DFT results

When the aqueous cleavage of the Si-O bond of Si(C$_2$H$_5$)(CH$_3$)$_2$-OSiH$_3$ (a cluster model of a silylated oxide or low-k film) by F⁻ (3 further explicit waters, etchant at 1 mol/L, associative path) is calculated with PBE0-D3(BJ)/SMD//B3LYP-D4 (remark: this method missed its lab check), the activation free energy at 25 °C (largest rise from the reactants or any earlier minimum) is 99.1 kJ/mol and the log₁₀(k$_{TST}$/s⁻¹) per bond (25 °C, [etchant] = 1 M) is -4.6. When the aqueous cleavage of the Si-O bond of SiF3-OSi(OH)3 (a cluster model of SiO2) by H3PO4 (6 further explicit waters, etchant at 1 mol/L, associative path) is calculated with ωB97M-V/SMD//B3LYP-D4 (remark: this method missed its lab check; a lower path may exist), the activation free energy at 25 °C (largest rise from the reactants or any earlier minimum) is 38.3 kJ/mol, the log₁₀(k$_{TST}$/s⁻¹) per bond (25 °C, [etchant] = 1 M) is 6.1 and the common logarithm of the per-bond second-order rate constant k$_2$ in L mol⁻¹ s⁻¹ (Eyring theory, 25 °C, infinite dilution) is 6.1. We ran LC-ωPBE-D3(BJ)/SMD//B3LYP-D4 on the wet-etch step in which aqueous HF$_2$⁻ breaks the Si-N bond of the SiCN cluster model SiF$_3$-NHCH$_3$ (3 further explicit waters, etchant at 1 mol/L, an alternative to the lowest path found, associative path) (remark: this method missed its lab check; ωB97M-V's Si-N barriers are far below those from measured etch rates) and found that its activation free energy at 25 °C (largest rise from the reactants or any earlier minimum) is 65.8 kJ/mol. When the aqueous cleavage of the Hf-O bond of Hf(OH)3-OZr(OH)3 (a cluster model of doped or mixed HfO2) by HF with H3O⁺ (3 further explicit waters, etchant at 1 mol/L, its parts already together, an alternative to the lowest path found, a path on which the metal first binds the new group) is calculated with ωB97M-V/C-PCM//B3LYP-D4 (remark: this method missed its lab check; the metal has fewer neighbors than in many solids, so may react far more easily than its film; the metal may hold too few waters; ωB97M-V's barriers on metals are below measured ones; forms with a further bridge, which can be much lower, were left out), the activation free energy at 25 °C (largest rise from the reactants or any earlier minimum) is 71.5 kJ/mol. We ran LC-ωPBE-D3(BJ)/SMD//B3LYP-D4 on the aqueous cleavage of the Si-C bond of SiF3-CH2SiH3 (a cluster model of SiC or SiCO) by HF with H3O⁺ (3 further explicit waters, etchant at 1 mol/L, its parts already together, associative path) (remark: this method missed its lab check) and found that its activation free energy at 25 °C (largest rise from the reactants or any earlier minimum) is 153.6 kJ/mol and its base-10 logarithm of the per-bond Eyring rate in s⁻¹ at 25 °C and a pre-associated etchant concentration of 1 mol L⁻¹ is -14.1. We ran LC-ωPBE-D3(BJ)/SMD//B3LYP-D4 on Si-Si bond cleavage in SiH$_2$(SiH$_3$)-SiH$_3$ (a cluster model of silicon) by OH⁻ in aqueous solution (1 further explicit water, etchant at 1 mol/L, associative path) (remark: this method missed its lab check; the vibrations don't confirm a saddle; with so few waters the barrier may be far off) and found that its activation free energy at 25 °C (largest rise from the reactants or any earlier minimum) is 38.7 kJ/mol and its log₁₀(k$_{TST}$/s⁻¹) per bond (25 °C, [etchant] = 1 M) is 6.0. When the aqueous oxidation of the Si-B bond of SiH2(OH)-BH3⁻ (a cluster model of boron-doped silicon) by H2O2 with HF (3 further explicit waters, etchant at 1 mol/L, its parts already together, one-step oxidation) is calculated with PBE0-D3(BJ)/SMD//B3LYP-D4 (remark: this method missed its lab check; another of the molecules may react from a side branch more easily; B3LYP-D4 and ωB97M-V disagree, so the saddle may be misplaced), the activation free energy at 25 °C (largest rise from the reactants or any earlier minimum) is 109.0 kJ/mol and the base-10 logarithm of the per-bond Eyring rate in s⁻¹ at 25 °C and a pre-associated etchant concentration of 1 mol L⁻¹ is -6.3. We ran LC-ωPBE-D3(BJ)/SMD//B3LYP-D4 on Ti-N bond rupture in aqueous solution for the cluster TiF$_3$-NHTi(OH)$_3$ (model of the oxidized Ti nitride surface) attacked by HO$_2$⁻ with its O-O bond left intact (3 further explicit waters, etchant at 1 mol/L, a path on which the metal first binds the new group) (remark: this method missed its lab check; the metal has fewer neighbors than in many solids, so may react far more easily than its film; the metal may hold too few waters; ωB97M-V's barriers on metals are below measured ones; forms with a further bridge, which can be much lower, were left out) and found that its activation free energy at 25 °C (largest rise from the reactants or any earlier minimum) is 29.2 kJ/mol and its log₁₀(k$_{TST}$/s⁻¹) per bond (25 °C, [etchant] = 1 M) is 7.7. We ran ωB97M-V/SMD//B3LYP-D4 on aqueous oxidation of an edge SiH(OH)-Si linkage in an H-terminated 10-atom Si cluster that represents the (100) surface, by peracetic acid in the presence of HF (3 further explicit waters, etchant at 1 mol/L, its parts already together, an alternative to the lowest path found, multistep oxidation) (remark: this method missed its lab check) and found that its activation free energy at 25 °C (largest rise from the reactants or any earlier minimum) is 84.8 kJ/mol. We ran ωB97M-V/SMD//B3LYP-D4 on the reaction in which H$_2$SO$_5$ oxidizes the Si-Si bond of the silicon model cluster SiH(OH)$_2$-SiH$_3$ in water (3 further explicit waters, etchant at 1 mol/L, its parts already together, an alternative to the lowest path found, multistep oxidation) (remark: this method missed its lab check) and found that its activation free energy at 25 °C (largest rise from the reactants or any earlier minimum) is 81.5 kJ/mol. When the aqueous cleavage of the Si-N bond of Si(SiH3)(NH2)2-NHSiH3 (a cluster model of silicon-rich nitride) by water (helped by H3PO4) (3 further explicit waters, etchant at 1 mol/L, associative path) is calculated with LC-ωPBE-D3(BJ)/SMD//B3LYP-D4 (remark: this method missed its lab check; probably overstates the barrier, as another protonated group would leave first; another of the molecules may react from a side branch more easily; ωB97M-V's Si-N barriers are far below those from measured etch rates), the activation free energy at 25 °C (largest rise from the reactants or any earlier minimum) is 39.5 kJ/mol and the log₁₀(k$_{TST}$/s⁻¹) per bond (25 °C, [etchant] = 1 M) is 5.9. We ran ωB97M-V/SMD//B3LYP-D4 on hydrolysis of the In–O bond in the In$_2$O$_3$ cluster model InF$_2$(H$_2$O)-OIn(OH)$_2$(H$_2$O) by H2O in aqueous solution (3 further explicit waters, in pure water, hydrolysis) (remark: this method missed its lab check; the metal has fewer neighbors than in many solids, so may react far more easily than its film; the metal may hold too few waters; ωB97M-V's barriers on metals are below measured ones; forms with a further bridge, which can be much lower, were left out) and found that its activation free energy at 25 °C (largest rise from the reactants or any earlier minimum) is 45.2 kJ/mol and its decadic logarithm of the Eyring–Polanyi rate per bond in s⁻¹ at 25 °C in neat water is 4.9. We ran ωB97M-V/C-PCM//B3LYP-D4 on the cleavage of the Al–O bond by H2O2 (O–O bond retained) in water for the AlCl2(H2O)-OAl(OH)2(H2O) cluster model of Al2O3 (3 extra explicit H2O, [etchant] = 1 M, incoming ligand coordinates to the metal first) (remark: this method missed its lab check; the metal has fewer neighbors than in many solids, so may react far more easily than its film; the metal may hold too few waters; ωB97M-V's barriers on metals are below measured ones; forms with a further bridge, which can be much lower, were left out) and found that its activation free energy at 25 °C (largest rise from the reactants or any earlier minimum) is 55.6 kJ/mol and its log₁₀(k$_{TST}$/s⁻¹) per bond (25 °C, [etchant] = 1 M) is 3.0. When aqueous-phase scission of the zirconium–oxygen bond in Zr(OH)$_3$-OZr(OH)$_3$ (a molecular model for ZrO$_2$) by HF (4 further explicit waters, etchant at 1 mol/L, a path on which the metal first binds the new group) is calculated with ωB97M-V/SMD//B3LYP-D4 (remark: this method missed its lab check; the metal has fewer neighbors than in many solids, so may react far more easily than its film; the metal may hold too few waters; ωB97M-V's barriers on metals are below measured ones; forms with a further bridge, which can be much lower, were left out), the activation free energy at 25 °C (largest rise from the reactants or any earlier minimum) is 55.9 kJ/mol and the log₁₀(k$_{TST}$/s⁻¹) per bond (25 °C, [etchant] = 1 M) is 3.0. When H$_3$PO$_4$-aided B-N bond scission by H2O in B(NH$_2$)$_2$-NHB(NH$_2$)$_2$ (cluster representing boron nitride), aqueous phase (3 further explicit waters, etchant at 1 mol/L, associative path) is calculated with ωB97M-V/C-PCM//B3LYP-D4 (remark: this method missed its lab check; probably overstates the barrier, as another protonated group would leave first), the activation free energy at 25 °C (largest rise from the reactants or any earlier minimum) is 62.2 kJ/mol and the log₁₀(k$_{TST}$/s⁻¹) per bond (25 °C, [etchant] = 1 M) is 1.9. We ran ωB97M-V/C-PCM//B3LYP-D4 on hydrolysis of the Si–N bond in the SiBN cluster model SiF$_3$-NHBH$_2$ by H2O in aqueous solution (3 further explicit waters, in pure water, an alternative to the lowest path found, associative path) (remark: this method missed its lab check; rough, as a constrained structure stands in for a saddle; a structure keeps a stray imaginary mode; ωB97M-V's Si-N barriers are far below those from measured etch rates) and found that its activation free energy at 25 °C (largest rise from the reactants or any earlier minimum) is 60.9 kJ/mol.